{"compound": "beta-Ga2O3", "space_group": "C2/m", "system": "Au on Ga's site, charge -1, spin 1/2, on the Ga site with 6 O at a mean 2.00 Å, about C1 symmetry", "method": "HSE06 hybrid DFT", "combined contribution of all gold atoms to the net spin magnetisation [electrons]": 0.58, "combined contribution of all gallium atoms to the net spin magnetisation [electrons]": 0.01, "combined contribution of all oxygen atoms to the net spin magnetisation [electrons]": 0.41}
{"compound": "MgO", "space_group": "Fm-3m", "system": "Au on Mg's site, charge 0, spin 1/2, about D4h symmetry", "method": "DD-PBE0 on HSE06 geometries", "combined contribution of all gold atoms to the net spin magnetisation [electrons]": 0.56, "combined contribution of all magnesium atoms to the net spin magnetisation [electrons]": 0.00, "combined contribution of all oxygen atoms to the net spin magnetisation [electrons]": 0.43}